DFT results

Crystal	Space group	System	Functional	N(E) within ~0.4 eV of EF [states/eV per atom]
TiSi (titanium monosilicide)	Cmmm	neutral H at an interstitial site, 32 atoms per supercell	r2SCAN meta-GGA	0.530